Compound  Space group  System  Method  Remark  Base-10 logarithm of the solid solubility of iodine at 100 °C in atoms per matrix atom  Base-10 logarithm of the solid solubility of iodine at 400 °C in atoms per matrix atom  Base-10 logarithm of the solid solubility of iodine at 800 °C in atoms per matrix atom
Ni2Al3  P-3m1  interstitial I, I takes a site of Al and pushes that atom out, under 1 bar of I2, if no compound forms  RPBE on rescaled r2SCAN geometries  not checked against measurements; the lowest interstitial has a host atom off its site, which may take a high barrier to reach; in the undisturbed crystal it would dissolve less, bind to vacancies much more strongly and perhaps move faster  -63.8  -37.2  -24.8